DFT results

amorphous SiO₂ film surface with an areal OH density of 4.1/nm², reaction O-[C6H15Si]* + MoCl5 → O-MoCl4* + [C6H15Si]Cl at a full inhibitor layer of butyl(dimethylamino)dimethylsilane (bound by SiMe2(nBu)(NMe2) + H* → SiC6H15* + C2H7N; 2.1 per nm²), less one molecule per cell,, 1.45 nm² supercell by r2SCAN+rVV10 (remark: one patch of a glass that a learned potential made; the slab has a lower form) => r‡(Si–Cl) for the reacting atoms 2.41 Å, r‡(Mo–O) for the reacting atoms 2.19 Å, r‡(Si–O) for the reacting atoms 2.14 Å, r‡(Mo–Cl) for the reacting atoms 2.45 Å